{"formula": "C5H5ClISb", "sg": "P21/m, #11", "xc": "r²SCAN+D3(BJ)-ATM", "mean electron effective mass [m_e]": 1.03}
{"formula": "Sn7Ge4C", "sg": "P3m1, #156", "xc": "PET-OMat-S (machine-learned potential)", "lowest optical phonon at the zone centre (negative if imaginary) [cm⁻¹]": 22.26}
{"formula": "MgIrRuNiC", "sg": "Pmmm, #47", "xc": "MACE-MPA-0 (machine-learned potential)", "volume [Å³/atom]": 12}
{"formula": "Sc2IrZn", "sg": "Fm-3m", "xc": "DFT-PBEsol", "volume [Å³/atom]": 17}
{"formula": "CdBi2", "sg": "P-3m1, #164", "xc": "vdW-DF2", "bulk modulus [GPa]": 20}
{"formula": "TaV2Si6", "sg": "C222, #21", "case": "biaxial ε∥ = +3%, (001) plane", "xc": "vdW-DF3-opt2", "density of states within about 0.2 eV of the Fermi level [states/eV per atom]": 0.465, "energy relative to the unstrained cell [meV/atom]": 27.40, "mean in-plane stress, positive in tension [GPa]": 10.24}
{"formula": "Ti3CrCN", "sg": "Amm2, #38", "case": "up-up-down magnetic order", "xc": "DFT (LDA)", "net magnetic moment [μB/atom]": 0.0}
{"formula": "Hg2PbSiP4", "sg": "I-4", "xc": "MS2", "remark": "doubtful: the gap is so narrow that the bands may be inverted", "hole mass (harmonic mean over directions) [m_e]": 0.058}
{"formula": "Mg3PN3", "sg": "P63/mmc, #194", "case": "pressurized to 3 GPa", "xc": "DFT-r2SCAN", "change in volume [%]": -2.656}
{"formula": "TaVNi4", "sg": "Pmmn, #59", "xc": "DFT-HSE06", "density of states within about 0.4 eV of the Fermi level [states/eV per atom]": 0.344}
{"formula": "Cs3RbRhO4", "sg": "Cm, #8", "case": "strained +1.8% in shear between [010] and [100]", "xc": "DFT-PBEsol", "largest spin moment on one atom [μB]": 1.525, "energy relative to the unstrained cell [meV/atom]": 0.246, "shear stress [GPa]": 0.196}
{"formula": "CrPt2In", "sg": "P4/mmm", "case": "-1.2% biaxial strain in the (001) plane", "xc": "DFT-r2SCAN", "net magnetic moment [μB/atom]": 0.0}
{"formula": "Ba2Cu2BiAs", "sg": "P-6m2, #187", "case": "P-6m2 site ordering, fraction of unlike pairs = 0%", "xc": "DFT-r2SCAN", "density of states within about 0.4 eV of the Fermi level [states/eV per atom]": 0.221}
{"formula": "BaSb4O6", "sg": "P4/mmm, #123", "xc": "DFT-r2SCAN", "density [g/cm³]": 6.825, "mean distance to the nearest neighbour [Å]": 2.242, "lattice constant a [Å]": 4.504, "lattice constant c [Å]": 8.641, "mean distance from the Sb site to its first shell of neighbours [Å]": 2.255}
{"formula": "AuZnAs", "sg": "P4/nmm", "xc": "SCAN+rVV10", "remark": "doubtful: it includes the strain energy of another functional's geometry", "energy relative to the F-43m order [meV/atom]": 50.90}
{"formula": "Sn3S4Te2", "sg": "P3m1", "case": "-1% biaxial strain in the (0001) plane", "xc": "SCAN+rVV10", "volume [Å³/atom]": 26}